| Crystal | Space group | System | Theory | Remark | Result |
|---|---|---|---|---|---|
| BiSb3Se2Te4 | Pm | - | GGA-PBE | doubtful | hole mass (harmonic mean over directions) 0.689 m_e |
| sulvanite Cu3NbSe4 | P-43m | - | GGA-PBE | - | hole mass (harmonic mean over directions) 0.645 m_e; highest zone-centre vibration of the computed cell 305.0 cm⁻¹ |
| orthorhombic germanium monoselenide | - | free-standing 2D crystal, 4 layers | LDA | - | hole mass (harmonic mean over directions) 0.318 m_e |
| Cd3ZnSe2STe | Pm | - | GLLB-SC | doubtful | hole mass (harmonic mean over directions) 0.552 m_e |
| NbSeSBr2 | C2/m | free-standing 2D crystal, 2 layers | PBE+D3(BJ) | doubtful | hole mass (harmonic mean over directions) 4.049 m_e |
| BiSbBr6 | C2 | - | MS2 | - | hole mass (harmonic mean over directions) 1.912 m_e |
| SnTiSrBaO6 | Pmmm | - | GGA-PBEsol | - | hole mass (harmonic mean over directions) 1.068 m_e |
| Ag4K2Cl4IBr | Pm | - | AM05 | - | hole mass (harmonic mean over directions) 3.365 m_e |
| AgAuNa6O4 | Cmmm | - | r²SCAN | - | hole mass (harmonic mean over directions) 4.438 m_e |
| Ti2NiCoO6 | R3 | - | BLYP | not the ground state; doubtful | hole mass (harmonic mean over directions) 5.990 m_e |
| Ga3Al2InN6 | P31m | - | r²SCAN | - | hole mass (harmonic mean over directions) 0.529 m_e; shear modulus (Hill average) 107.8 GPa; Young's modulus (Hill average) 272.1 GPa; highest zone-centre vibration of the computed cell 748.6 cm⁻¹; Poisson's ratio (Hill average) 0.263; Vickers hardness (empirical estimate) 16.27 GPa |
| MnP2SnSe4S2 | - | free-standing 2D crystal | r²SCAN | - | hole mass (harmonic mean over directions) 0.488 m_e; largest spin moment on one atom 4.275 μB |
| SnSSe | P3m1 | free-standing 2D crystal, 4 layers | LDA | - | hole mass (harmonic mean over directions) 1.476 m_e |
| NaH4PO5 | P21/m | - | SCAN | doubtful | hole mass (harmonic mean over directions) 7.363 m_e |
| GaBP2 | P3m1 | - | GGA-PBE | - | hole mass (harmonic mean over directions) 0.320 m_e; shear modulus (Hill average) 78.52 GPa; Young's modulus (Hill average) 187.9 GPa; elastic constant C11 204.1 GPa; elastic constant C12 46.97 GPa |
| Sn2Ge3Se2S3 | Cm | - | revTPSS | doubtful: the gap is so narrow that the bands may be inverted | hole mass (harmonic mean over directions) 0.142 m_e |
| Zn2Mg3CdO6 | P1 | - | PBE+D3 | - | hole mass (harmonic mean over directions) 0.940 m_e |
| GaNaGe2O6 | C2/c | - | GGA-PBEsol | - | hole mass (harmonic mean over directions) 3.711 m_e |
| Ga3BP4 | P-43m | - | r²SCAN | - | hole mass (harmonic mean over directions) 0.300 m_e; energy of mixing from GaP and BP in the F-43m structure 145.8 meV/atom |
| AlGaInAs3 | P3m1 | - | GGA-PBEsol | - | hole mass (harmonic mean over directions) 0.083 m_e |
| Bi4TeS3Se2 | P2/m | - | PBE+D3(BJ) | doubtful | hole mass (harmonic mean over directions) 0.201 m_e |
| HfSnO3 | R-3 | - | LDA | - | hole mass (harmonic mean over directions) 0.540 m_e |
| Co4SbAs3S4 | R3 | - | GGA-PBEsol | - | hole mass (harmonic mean over directions) 0.487 m_e; energy of mixing from CoSbS and CoAsS in the P213 structure 20.81 meV/atom |
| SnZn2Mg2Ge3O12 | R3 | - | GGA-PBE | doubtful | hole mass (harmonic mean over directions) 2.475 m_e |
| MoWTe4 | Pmma | free-standing 2D crystal, 2 layers | rev-vdW-DF2 | doubtful | hole mass (harmonic mean over directions) 0.551 m_e |
| ZnCdMgO3 | P3m1 | - | r²SCAN | doubtful | hole mass (harmonic mean over directions) 1.129 m_e |
| magnesium thioaluminate (MgAl2S4) | R-3m | free-standing 2D crystal, 1 layer | PBE+D3(BJ) | - | hole mass (harmonic mean over directions) 0.663 m_e |
| Ge2SnN4 | Pm | - | GGA-PBEsol | doubtful | hole mass (harmonic mean over directions) 2.940 m_e |
| yttrium(III) chloride (YCl3) | C2/m | - | r2SCAN+D3(BJ) | - | hole mass (harmonic mean over directions) 1.489 m_e |
| H2NiO2 | P-3m1 | free-standing 2D crystal, 2 layers | r2SCAN+rVV10 | - | hole mass (harmonic mean over directions) 1.116 m_e; largest spin moment on one atom 1.686 μB |
| InAlB10As12 | Cm | - | GGA-PBE | doubtful: the gap is so narrow that the bands may be inverted | hole mass (harmonic mean over directions) 0.299 m_e |
| Mg2ZnCd3O6 | Cm | - | r²SCAN | doubtful | hole mass (harmonic mean over directions) 0.623 m_e |